Computed values

Task: estimate the HSE06+D3 result for BaAt2 in P-3m1.
Answer: average volume per atom 56.1 A^3/atom